Computed values

compound	case	method	result
gaseous InH2(tBu)⁻	doublet, anion of: (tert-butyl)dihydridoindium	ωB97X-D3(BJ)	distance between the central In atom and a coordinating H atom 1.796 angstrom; distance between the central In atom and a coordinating C atom 2.245 angstrom; C-In-H bond angle 107 °; hydrogen–indium–hydrogen angle 111 °
gaseous InH(OH)⁻	singlet, anion of: hydrido(hydroxo)indium	ωB97X-D3(BJ)	distance between the central In atom and a coordinating H atom 1.925 angstrom; internuclear separation R(In–O) 2.121 angstrom; H-In-O bond angle 92 °